compound & system & method & remark & result \\
\hline
amorphous Al$_2$O$_3$ with 7.2 OH per 100 Å² of surface & MoO2Cl2 adsorbed on a full inhibitor layer of butylsilane (bound by SiH3(nBu) + H* → SiC4H11* + H2; 2.7 per nm²), surface cell area 1.11 nm² & r2SCAN+rVV10 & one patch of a glass that a learned potential made; the slab has a lower form & nearest-neighbour distance from the molecule's Cl to surface H 2.10 Å; nearest-neighbour distance from the molecule's Mo to surface O 2.07 Å; precursor Mo height above the top non-hydrogen atom of the undisturbed layer -4.8 Å; Bader net charge of the adsorbate -0.19 e \\
amorphous HfO$_2$ with 6.7 OH per 100 Å² of surface & HfCl4 adsorbed on a full inhibitor layer of butyl(dimethylamino)dimethylsilane (bound by SiMe2(nBu)(NMe2) + H* → SiC6H15* + C2H7N; 2.5 per nm²), less one molecule per cell,, surface cell area 1.19 nm² & r2SCAN+rVV10 & one patch of a glass that a learned potential made & nearest-neighbour distance from the molecule's Cl to surface H 2.41 Å; nearest-neighbour distance from the molecule's Cl to surface Hf 2.73 Å; nearest-neighbour distance from the molecule's Hf to surface O 2.09 Å; precursor Hf height above the top non-hydrogen atom of the undisturbed layer -0.7 Å; Bader net charge of the adsorbate -0.06 e \\
amorphous Si$_3$N$_4$ with surface densities of 4.3 NH$_2$ and 4.3 NH per nm² & HfCl4 adsorbed on a full inhibitor layer of pinacolborane (bound by HBpin + H* → BC6H12O2* + H2; 1.7 per nm²), less one molecule per cell,, surface cell area 1.16 nm² & r2SCAN+rVV10 & one patch of a glass that a learned potential made; the slab has a lower form & nearest-neighbour distance from the molecule's Cl to surface H 2.19 Å; nearest-neighbour distance from the molecule's Hf to surface N 2.39 Å; precursor Hf height above the top non-hydrogen atom of the undisturbed layer -2.2 Å; Bader net charge of the adsorbate -0.15 e \\